DFT results

Compound, System, Functional, Remark, Initial-state In 1s binding energy relative to the average for indium in the defect-free film [eV], Defect-induced initial-state shift in the In 1s binding energy of the same atom [eV]
amorphous In-Zn oxide (In:Zn = 2:1), "In atom (bonded to 5 O; 3.82 Å from the defect) at an O vacancy holding two H (charge 0; as two H on metals; the missing O was bonded to 4 In; nearest metals In at 1.7 Å, In at 2.4 Å, In at 2.4 Å, In at 2.8 Å and Zn at 3.7 Å)", DFT-r2SCAN, not checked against measurements; a learned potential made the glass; includes a lasting rearrangement of the glass; with the core hole its sign may differ, 0.40, 0.07
amorphous In2O3, "In atom (bonded to 5 O; 3.52 Å from the defect) at interstitial H (charge -1; as a hydroxyl; nearest metals In at 2.5 Å, In at 2.7 Å, In at 2.9 Å, In at 2.9 Å and In at 3.1 Å)", DFT-r2SCAN, "not checked against measurements; a learned potential made the glass; the structure isn't a minimum in HSE06; it may ionize in a larger cell; metals trap two of the electrons, and in HSE06 such forms are almost never as stable as charge +1; without the cell's charged background, about 0.2 eV higher per unit of positive charge; with the core hole its sign may differ", -0.31, -0.23
InGaZnO₄ with an amorphous structure, "In atom (bonded to 5 O; to 6 O without the defect; 2.37 Å from the defect) at an O vacancy with one H 4.1 Å away (charge -1; as H on metal; the missing O was bonded to 2 Ga and 1 Zn; the metals nearest to the vacant site are In at 2.0 Å, In at 2.1 Å, In at 2.4 Å, Ga at 2.8 Å and Ga at 3.5 Å)", DFT-r2SCAN, "not checked against measurements; a learned potential made the glass; it may ionize in a larger cell; metals trap two of the electrons, and in HSE06 such forms are almost never as stable as charge +1; without the cell's charged background, about 0.2 eV higher per unit of positive charge; with the core hole its sign may differ", 0.26, 0.17